First-principles data

HSE06 on r2SCAN geometries predicts that an O atom (bonded to 2 In, 1 Ga and 1 Zn; 3.97 Å from the defect) at interstitial H (charge +1; as a hydroxyl; nearest metals Zn at 2.5 Å, Zn at 2.6 Å, Zn at 2.6 Å, In at 2.7 Å and In at 3.2 Å) in a-InGaZnO4 at a low density of 5.24 g/cm³ (remark: such values missed their lab check; a learned potential made the glass; includes a lasting rearrangement of the glass) has a ¹⁷O quadrupolar coupling constant C_Q of 3.83 MHz.